- bare TiN(100), bis(ethylcyclopentadienyl)ruthenium adsorbed on a full inhibitor layer of p-toluidine (bound by toluidine → C7H8N* + ½ H2; 5.6 per nm²), 1.78 nm² cell, gas at 10 Pa: transition-state theory on r²SCAN+rVV10 (remark: not checked against measurements; with estimated vibrations) log10(equilibrium coverage) of the molecularly adsorbed species at 250 °C, as a fraction of sites and with reactions neglected -9.7
- bare Ru(10-10), reaction [C5H14NSi]* + Ru(EtCp)2 → EtCp* + [C5H14NSi]Ru(EtCp)* (Ru(EtCp)2 = bis(ethylcyclopentadienyl)ruthenium) at a full inhibitor layer of (dimethylamino)trimethylsilane (bound by SiMe3(NMe2) → SiC5H14N* + ½ H2; 2.2 per nm²), 0.92 nm² cell: rev-vdW-DF2//r²SCAN+rVV10 (remark: not checked against measurements; from a constrained structure, not a true saddle; its electronic state is in doubt; r2SCAN+rVV10's magnetism here may be an artefact) ΔE‡ relative to the separated reactants 3.87 eV, barrier height measured from the adsorbed state 4.84 eV
- wurtzite CoO(0001) with 5.7 bridging OH per nm² (a model of cobalt's native oxide), reaction O-H* + MoO2Cl2 → O-MoO2Cl* + HCl at a full inhibitor layer of butylphosphonic acid (bound by BuPO3H2 → PC4H10O3* + H*; 2.8 per nm²), 1.40 nm² cell, gas at 10 Pa: transition-state theory on optB88-vdW//r²SCAN+rVV10 (remark: not checked against measurements; an unconfirmed saddle; its electronic state is in doubt; this method nearly closes the oxide's gap; with estimated vibrations) Arrhenius activation energy at 400 °C, relative to the adsorbed state 0.82 eV, log10 of the forward rate constant from the adsorbed state (s⁻¹) at 400 °C 7.1, log10 of the reactive sticking coefficient at 400 °C -2.6
- bare W(110), reaction Hf(NO3)4 → HfN4O12* (with its ring open) at a full inhibitor layer of aniline (bound by aniline → C6H6N* + ½ H2; 2.7 per nm²), 1.48 nm² cell: r²SCAN+rVV10 (remark: not checked against measurements; from a constrained structure, not a true saddle; the inhibitors move aside, over an unknown barrier) ΔE‡ relative to the separated reactants -2.75 eV
- clean (111) facet of Cu, reaction Ru(C6H6)(chd) → Ru(chd)* + C6H6* (Ru(C6H6)(chd) = (benzene)(1,3-cyclohexadiene)ruthenium), 0.88 nm² surface unit cell: rev-vdW-DF2//r²SCAN+rVV10 (remark: not checked against measurements) energy of the adsorbed products relative to the separated reactants -0.42 eV
- disordered RuO2 layer on Ru(0001), with 3.8 OH per nm² (a model of ruthenium's native oxide), reaction HfCl4 → HfCl3* + Cl* at a full inhibitor layer of 3-hexyne (bound by hexyne → C6H10*; 0.6 per nm²), 1.57 nm² surface unit cell: r²SCAN+rVV10 (remark: one patch of a glass that a learned potential made) Hf–Cl distance between the reacting atoms in the transition state 3.27 angstrom, Hf–O distance between the reacting atoms in the transition state 2.22 angstrom, Cl–Ru distance between the reacting atoms in the transition state 2.43 angstrom
- Si0.5Ge0.5(100)-(2×1) with the dangling bond of each dimer atom saturated by one H, reaction GeCl4 → GeCl3* + Cl*, 1.22 nm² surface unit cell: r²SCAN+rVV10 (remark: one random arrangement of the alloy; other bonds change too) length of the new Ge-Si bond in the product 2.39 angstrom, length of the new Cl-Ge bond in the product 2.19 angstrom
- methylated amorphous SiO2 (a model of SiOCH), with 2.8 Si-CH3 and 1.4 OH per nm², reaction [C9H17N2]* + Ru(tmm)(CO)3 → [C9H17N2]Ru(tmm)(CO)2* + CO (Ru(tmm)(CO)3 = tricarbonyl(trimethylenemethane)ruthenium) at a full inhibitor layer of 1,3-diisopropylimidazol-2-ylidene (bound by IiPr + H* → C9H17N2*; 0.7 per nm²), 1.45 nm² cell, gas at 10 Pa: transition-state theory on r²SCAN+rVV10 (remark: not checked against measurements; a higher saddle may lie on the way; a product has no bond to the surface, and might desorb; an upper limit; from a constrained structure, not a true saddle; one patch of a glass that a learned potential made; the slab may have a lower form; with estimated vibrations) log k_b (base 10, backward reaction, s⁻¹) at 250 °C 7.2
- amorphous HfO2 with 6.7 OH per nm², reaction C8H18O3P* + H2O → OctPO3H2 + OH* at a full inhibitor layer of octylphosphonic acid (bound by OctPO3H2 + OH* → PC8H17O3* + H* + H2O; 5.0 per nm²), 1.19 nm² cell, gas at 10 Pa: transition-state theory on r²SCAN+rVV10 (remark: this method missed its lab check on layers' densities and losses; a higher saddle may lie on the way; an unconfirmed saddle; one patch of a glass that a learned potential made; other bonds change too; the top comes before the co-reactant splits; with estimated vibrations) Arrhenius activation energy at 250 °C, relative to the adsorbed state 0.87 eV, log10 of the attempt frequency for reaction from the adsorbed state in s⁻¹ at 250 °C 15.0, log10 of the forward rate constant from the adsorbed state (s⁻¹) at 250 °C 6.7, log k_b (base 10, backward reaction, s⁻¹) at 250 °C 12.1, log10 of the reactive sticking coefficient at 250 °C -10.2
- clean (110) facet of Mo, reaction [C8H17O3P]H* + MoCl5 → [C8H17O3P]MoCl4* + HCl at a full inhibitor layer of octylphosphonic acid (bound by OctPO3H2 → PC8H18O3* + ½ H2; 5.9 per nm²), 1.54 nm² surface unit cell: rev-vdW-DF2//r²SCAN+rVV10 (remark: not checked against measurements; from a constrained structure, not a true saddle; the adsorbed precursor is ionized, so this holds only at about one per cell) barrier height measured from the adsorbed state 8.11 eV
- amorphous Al2O3 with 7.2 OH/nm², reaction O-H* + Ru(dmpd)2 → O-Ru(dmpd)* + Hdmpd (Ru(dmpd)2 = bis(2,4-dimethylpentadienyl)ruthenium), 2.22 nm² periodic slab, gas held at 10 Pa: transition-state theory on ωB97M-V//r²SCAN+rVV10 (remark: r2SCAN+rVV10 missed its lab check on sticking probabilities; a lower path may exist; one patch of a glass that a learned potential made; the saddle may be that of another motion; the slab has a lower form) log10(net TOF / s⁻¹) at 150 °C, without competing reactions -4.3, log10(net TOF / s⁻¹) at 250 °C, without competing reactions -3.7, log10(net TOF / s⁻¹) at 350 °C, without competing reactions -3.4, log10(net TOF / s⁻¹) at 450 °C, without competing reactions -3.2
- clean distorted cubic-phase TaN(100), reaction C2H3O2* → CH3* + CO2 at a full inhibitor layer of acetic acid (bound by AcOH → C2H3O2* + ½ H2; 5.2 per nm²), 1.54 nm² surface unit cell: optB88-vdW//r²SCAN+rVV10 (remark: r2SCAN+rVV10 missed its lab check on layers' densities and losses; the ideal slab's distortion is peculiar to this cell) reaction energy excluding product desorption 2.04 eV